Computed values

rhombohedral ordered AlSe0.5S0.5 (R3m), neutral vacancy on the Al sublattice (next to 1 Al and 3 Se), 28-atom supercell
functional: PBE+D3
remark: doubtful: the moment doesn't fit the electron count, so bands are partly filled on this k-mesh
total spin moment per cell: 0.758 Bohr magnetons
maximum spin magnetic moment on a single atom: 0.059 Bohr magnetons

tetragonal Ti2PbSrO6 (P4mm), Ta-for-Ti substitution, dopant: Ta, 25%
functional: MS2
remark: doubtful: the moment doesn't fit the electron count, so bands are partly filled on this k-mesh
total spin moment per cell: 0.649 Bohr magnetons
maximum spin magnetic moment on a single atom: 0.183 Bohr magnetons

orthorhombic ordered Mg0.5Zn0.5O (Pmn2_1), neutral vacancy on the Mg sublattice, in-plane biaxial strain of +0.8%, (001) orientation (parent hexagonal {0001}), 32-atom simulation cell
functional: PBEsol+D3(BJ)
total spin moment per cell: 2 Bohr magnetons
maximum spin magnetic moment on a single atom: 0.488 Bohr magnetons

beta-silicon nitride, Al-for-Si substitution, 1 in every 12 substituted
functional: DFT (r2SCAN)
remark: doubtful: the moment doesn't fit the electron count, so bands are partly filled on this k-mesh
total spin moment per cell: 0.777 Bohr magnetons
maximum spin magnetic moment on a single atom: 0.173 Bohr magnetons

monoclinic SnCdSi2O7 (C2), In-for-Si substitution, 1 in every 6 substituted
functional: DFT (PBEsol)
total spin moment per cell: 0.999 Bohr magnetons
maximum spin magnetic moment on a single atom: 0.140 Bohr magnetons

tetragonal Co3O4 (cobalt(II,III) oxide) (I4_1/amd), In-for-Co substitution (6-fold site), 1 in every 12 substituted
functional: SCAN
remark: doubtful: a reported test of magnetic order or of stability may not show what is said of it
total spin moment per cell: 10 Bohr magnetons

rhombohedral Ni4MgS8 (R-3m), Sn-for-Ni substitution (site 2 of 2), 1 in every 8 substituted
functional: DFT (r2SCAN)
total spin moment per cell: 3.904 Bohr magnetons
maximum spin magnetic moment on a single atom: 1.389 Bohr magnetons

Ga2Al2Se3S (P3m1), Cl substituting for Se (site 5 of 6), 1 in 18
functional: PBE+D3(BJ)
remark: doubtful: the moment doesn't fit the electron count, so bands are partly filled on this k-mesh
total spin moment per cell: 0.549 Bohr magnetons
maximum spin magnetic moment on a single atom: 0.031 Bohr magnetons